Calculated properties

When the random-alloy phase of CoxMg1−xF2 (x = 0.5) [P4_2/mnm, No. 136] is calculated with r2SCAN+U, the alloy formation energy relative to the end members is 3.1 meV atom⁻¹, the Ω (regular solution model) is 0.037 eV per shared site, the net spin moment m_s is 0.00 Bohr magnetons per atom, the theoretical density is 3.90 g cm⁻³ and the volume in excess of the Vegard's law prediction is 0.2 %.
We ran r²SCAN on W as a dilute alloying solute in D03 CoFe3 (remark: it replaces Co; with a chemical potential of -0.46 eV for the replaced atom) and found that its ΔH_sol (elemental solute reference) is 0.79 eV.
When the Al_Si defect in BeCu2S4Si [I-42m, No. 121] (in the growth limit that most favours this defect) is calculated with r2SCAN with HSE06 band edges, the defect formation energy ΔH_D,q (q = 0, E_F = E_V) is 1.21 eV and the defect formation energy ΔH_D,q (q = -1, E_F = E_V) is 1.24 eV.
We ran r²SCAN on the (100) face of MoO4Sn [I4_1md, No. 109] (outermost layer O, subsurface SnMoO2) and found that its work function Φ is 4.6 eV.
We ran HSE06 on the (Sc_Ga–Be_i) defect complex in wurtzite GaN [P6_3mc, No. 186] and found that its association energy (energy cost of separating the pair) for (Sc_Ga–Be_i)^{••} formed from Sc_Ga^{×} + Be_i^{••} is 0.43 eV.
We ran HSE06 on the (101) face of PSY [Pnma, No. 62] (outermost layer Y, subsurface Y and S, from the bulk band edges) and found that its valence band maximum below the vacuum level is 4.3 eV.
We ran r2SCAN with HSE06 band edges on K on Ba's site in BaAs2O6 [C2/c] (remark: further charges may be stable) and found that its unpaired-spin count for q = 0 is 1 and its unpaired-spin count for q = -1 is 0.00.
When the H_i defect in AlBaNbO5 [C2/c, No. 15] (in the growth limit that most favours this defect) is calculated with r2SCAN with HSE06 band edges, the formation energy for E_F in the middle of the band gap is -0.25 eV.
When the (10-14) face of AgCr8Mn3S16 [R3m, No. 160] (outermost layer 4 S, subsurface 4 Cr, 4 S and 2 Mn and, on the other side, outermost layer AgMn, subsurface 4 S and Cr4S4) is calculated with r²SCAN, the γ_avg is 0.74 J/m2 and the average isotropic surface stress (positive = tensile) is 0.4 N/m.
When the (101) face of ordered Hf0.875Zr0.125O2 [I-4m2, No. 119] (outermost layer 2 O, subsurface 2 O and Hf3Zr, from the bulk band edges) is calculated with r²SCAN, the valence band maximum below the vacuum level is 7.5 eV.
We ran HSE06 on the (101) surface of Sr4SeS3 [C2/m] (ending in Sr4SeS3 over Sr4SeS3, from the bulk band edges) and found that its valence band maximum below the vacuum level is 5.1 eV.
When the (11-1) face of NiP2Si3 [P1, No. 1] (outermost layer 0.5 Si (out of 2 Si), subsurface 2 P and, on the other side, outermost layer 1.5 Si (out of 2 Si), subsurface Si) is calculated with r²SCAN, the γ_avg is 1.26 J/m2 and the average isotropic surface stress (positive = tensile) is 1.3 N/m.
When the (101) face of Cl2Cu2O6Se2Sr [P2_1, No. 4] (outermost layer CuCl, subsurface SeO, from the bulk band edges) is calculated with HSE06, the conduction band minimum below the vacuum level is 4.0 eV.
When the V_Cd defect in ordered CdTe0.25Se0.25S0.5 [I-42m, No. 121] (in the growth limit that most favours this defect) is calculated with r2SCAN+rVV10 with HSE06 band edges, the formation energy for E_F in the middle of the band gap is 2.01 eV.
We ran r2SCAN+rVV10 on the (110) face of Hg2MgTe3 [Cmc2_1, No. 36] (outermost layer Hg2Te2, subsurface MgHgTe2, from the bulk band edges) and found that its conduction band minimum below the vacuum level is 4.6 eV.
When the V_N^{×} defect in β-N4Si3 (Wyck. 6h, x/a = 0.33, y/b = 0.3, z/c = 0.25, N-rich chemical potentials) is calculated with r²SCAN, the E_f is 5.8 eV.